DFT results

With hybrid DFT (HSE06), we obtain for monoclinic Ag2CdSnTeS2Se in Cm (+2.4% uniaxial strain along [010]) a volume of 28.0 Å³ per atom.
With MACE-MPA-0 (machine-learned potential), we obtain for rhombohedral CsCrTe2 in R3m (+0.5% biaxial strain in the (0001) plane) a volume of 33.9 Å³ per atom.
With DFT (r2SCAN), we obtain for hexagonal GdF3 (gadolinium fluoride) in P63/mmc a volume of 12.1 Å³ per atom.
Calculations on tetragonal Zn2InSb2 in I4/mmm (+1.2% biaxial strain in the (110) plane) with DFT (r2SCAN) yield a volume of 25.6 Å³ per atom.
With DFT-PBEsol, we obtain for CuAgGa4As2Te4 in C222 a volume of 26.4 Å³ per atom.
Calculations on rhombohedral Na3VTe4 in R3m (at 6 GPa) with sX-LDA yield a volume of 24.3 Å³ per atom.
With DFT (r2SCAN), we obtain for ScPd2Cd in Fm-3m a volume of 17.3 Å³ per atom.
Calculations on triclinic CuZrF6 (copper(II) hexafluorozirconate) in P-1 with DFT-PBEsol yield a volume of 14.9 Å³ per atom.